Computed values

Stillinger-Weber (force field) gives CdSSeZn in P3m1, No. 156 (-2.4% biaxial strain in the (0001) plane) a strain energy of 11.59 meV per atom and a mean biaxial stress (tension positive) of -3.273 GPa. rev-vdW-DF2 predicts that O6SnSr2Ti in P4/m, No. 83 (-0.75% biaxial strain in the (110) plane) has a hole eff. mass (directional harmonic avg.) of 1.127 m0. HSE06@PBE gives a two-dimensional crystal of HfSe4Zr an EA of 4.70 eV. LDA gives CoGeRuSi in Pmn2_1, No. 31 a D_calc of 8.436 g/cc, a mean nearest-neighbor separation of 2.341 Å, a lattice parameter a of 2.968 Å, a cell parameter along the b axis of 5.600 Å, a lattice parameter c of 6.175 Å and an average distance from the Ru site to its 10 nearest neighbors of 2.592 Å. PET-OMat-S (machine-learned potential) gives Ta2TiNbO8 in Imm2 (remark: without LO-TO splitting) an ω_max(Γ) of 700 1/cm. PBE predicts that AlCoTi in P3m1, No. 156 has a lattice parameter a of 2.857 Å, a lattice parameter c of 6.095 Å, a D_calc of 5.157 g/cc and a mean nearest-neighbor separation of 2.475 Å. PBE gives AsW in I4_1md, No. 109 an incompressibility of 201 GPa. PW91 predicts that GaInO6Sc2 in P-3m1, No. 164 (-0.8% biaxial strain in the (0001) plane) has a hole eff. mass (directional harmonic avg.) of 0.731 m0.